Computed values

Task: estimate the r2SCAN+SOC result for neutral Si_Mo in MoSi in P4/nmm, no. 129 (in the molybdenum-rich limit, using a cell of 32 atoms).
Answer: defect formation energy 3.1 eV

Task: estimate the r2SCAN meta-GGA result for neutral V_Pd (5-fold site) in Y2Pd3RhGe4 in P-4m2, no. 115 (vs. pure elements, 40 atoms/cell).
Answer: defect formation energy 1.5 eV

Q: What does DFT-LDA give for neutral Cu_Bi (8-fold site) in CuTi2Bi3 in P-4m2, no. 115 (vs. pure elements, 24 atoms/cell) (remark: doubtful: it includes the strain energy of another functional's geometry)?
A: The defect formation energy is 2.0 eV.

Q: What does DFT (PBEsol) give for neutral V_In (next to 4 In and 8 Sc) in Sc2In3 in P4/m, no. 83 (in the scandium-rich limit, using a cell of 30 atoms)?
A: The defect formation energy is 1.4 eV.